Calculated properties

formula & symmetry & functional & result \\
\hline
CrAcTeO6 & P312 & r2SCAN+U & mean Bader charge (Cr) 1.89 e; mean Bader charge (Ac) 2.44 e; mean Bader charge (Te) 3.41 e; mean Bader charge (O) -1.29 e \\
Mg3H5F & P2/m & DFT-r2SCAN & mean Bader charge (Mg) 1.70 e; mean Bader charge (H) -0.83 e; mean Bader charge (F) -0.94 e \\
MnCa5N5 & Pbcm & DFT-r2SCAN & mean Bader charge (Ca) 1.43 e; mean Bader charge (Mn) 1.51 e; mean Bader charge (N) -1.73 e \\
Sn2Rh4YLa & P-6m2 & DFT-r2SCAN & mean Bader charge (La) 1.49 e; mean Bader charge (Y) 1.75 e; mean Bader charge (Rh) -0.95 e; mean Bader charge (Sn) 0.27 e \\
Cr4Ni & Fmmm & DFT-r2SCAN & mean Bader charge (Cr) 0.13 e; mean Bader charge (Ni) -0.53 e \\
Al4CuPt & P4/mmm & DFT-r2SCAN & mean Bader charge (Pt) -4.06 e; mean Bader charge (Cu) -2.95 e; mean Bader charge (Al) 1.75 e \\
NH4NaNi3(P2O7)2·2H2O & C2/c & r2SCAN+U & mean Bader charge (Na) 0.89 e; mean Bader charge (Ni) 1.44 e; mean Bader charge (P) 3.87 e; mean Bader charge (O) -1.50 e; mean Bader charge (N) -1.18 e; mean Bader charge (H) 0.57 e \\
Y3GeOS & P21/m & DFT-r2SCAN & mean Bader charge (Y) 1.78 e; mean Bader charge (Ge) -2.30 e; mean Bader charge (O) -1.45 e; mean Bader charge (S) -1.59 e \\
Cs5Re2N6 & C2/c & r2SCAN+rVV10 & mean Bader charge (Cs) 0.80 e; mean Bader charge (Re) 2.03 e; mean Bader charge (N) -1.34 e \\
Tl2LiRb3F9 & P-3m1 & DFT-r2SCAN & mean Bader charge (Rb) 0.91 e; mean Bader charge (Li) 0.93 e; mean Bader charge (Tl) 1.63 e; mean Bader charge (F) -0.77 e \\
Mg6Ir2Au & P-3m1 & DFT-r2SCAN & mean Bader charge (Mg) 1.54 e; mean Bader charge (Ir) -3.68 e; mean Bader charge (Au) -1.85 e \\
InAu2Mg3Ca2 & Cm & DFT-r2SCAN & mean Bader charge (Ca) 1.36 e; mean Bader charge (Mg) 1.13 e; mean Bader charge (Au) -2.69 e; mean Bader charge (In) -0.73 e \\